Computed values

compound, space group, method, Sc 3d PDOS per atom integrated over occupied states, EF-referenced center of mass of the occupied Sc 3d partial DOS [eV], Ru 4d PDOS per atom integrated over occupied states, EF-referenced center of mass of the occupied Ru 4d partial DOS [eV], C 2p PDOS per atom integrated over occupied states, EF-referenced center of mass of the occupied C 2p partial DOS [eV]
C₃Ru₂Sc₂, C2/m, r2SCAN meta-GGA, 1.8, -3.01, 6.8, -3.78, 3.2, -4.38